Simulation summary

Crystal, Symmetry, Case, Method, Remark, Result
silicon, #227, "Si vacancy at the Frank partial of vacancy type, Burgers vector 1/3⟨111⟩, line along ⟨110⟩, fault plane (111), core structure: 5/7 ring, with every atom fourfold, one defect per 15.4 Å of line", HSE06 on r²SCAN geometries, not checked against measurements, "transition level above the bulk valence band (0/-1, in the bulk) 0.79 eV; transition level above the bulk valence band (-1/-2, in the bulk) 0.94 eV"
silicon carbide, #186, "interstitial N at the Si core of the basal 90° Shockley partial, 4H polytype, Burgers vector 1/3⟨1-100⟩, line along ⟨11-20⟩, glide plane (0001), core structure: glide set, with the double-period reconstruction, one defect per 12.3 Å of line", HSE06 on r²SCAN geometries, not checked against measurements, "transition level above the bulk valence band (0/-1, in the bulk) 1.99 eV"
InP, F-43m, "Sn on In's site at the P core of the 30° Shockley partial, Burgers vector 1/6⟨112⟩, line along ⟨110⟩, glide plane (111), core structure: glide set, with its core atoms paired along the line, one defect per 16.7 Å of line", r2SCAN, "not checked against measurements; includes the potential of a charged line, which depends on the cell", "transition level above the bulk valence band (+1/-1, at the core) 0.74 eV"
AlN, P63mc, "C on Al's site at the threading screw (c-type) dislocation, Burgers vector [0001], line along [0001], lowest core structure found, one defect per 10.0 Å of line", r2SCAN, not checked against measurements, "transition level above the bulk valence band (+1/-1, at the core) 2.69 eV; transition level above the bulk valence band (+1/0, in the bulk) 3.25 eV; transition level above the bulk valence band (0/-1, in the bulk) 3.44 eV"
GaAs, F-43m, "interstitial Be at the As core of the 90° Shockley partial, Burgers vector 1/6⟨112⟩, line along ⟨110⟩, glide plane (111), core structure: glide set, with the double-period reconstruction, one defect per 16.0 Å of line", HSE06 on r²SCAN geometries, "not checked against measurements; includes the potential of a charged line, which depends on the cell", "transition level above the bulk valence band (0/-2, at the core) 0.52 eV; transition level above the bulk valence band (-2/-3, at the core) 1.02 eV"
gallium nitride, #186, "Ti on Ga's site at the threading mixed (a+c) dislocation, Burgers vector b = 1/3⟨11-23⟩, ξ ∥ [0001], glide plane (1-100), most stable core structure found, defect spacing of 10.4 Å along the dislocation line", r2SCAN, not checked against measurements, "transition level above the bulk valence band (+1/-1, at the core) 1.81 eV"
aluminum phosphide, #216, "Si on P's site at the Al core of the 30° Shockley partial, Burgers vector 1/6⟨112⟩, line along ⟨110⟩, glide plane (111), core structure: glide set, with its core atoms paired along the line, one defect per 15.5 Å of line", r2SCAN, not checked against measurements, "transition level above the bulk valence band (+1/0, in the bulk) 0.05 eV; transition level above the bulk valence band (0/-1, in the bulk) 0.49 eV"
gallium phosphide, #216, "Zn on Ga's site at the Ga core of the 30° Shockley partial, Burgers vector 1/6⟨112⟩, line along ⟨110⟩, glide plane (111), core structure: glide set, with its core atoms paired along the line, one defect per 15.4 Å of line", r2SCAN, "not checked against measurements; includes the potential of a charged line, which depends on the cell", "transition level above the bulk valence band (+1/-1, at the core) 0.90 eV"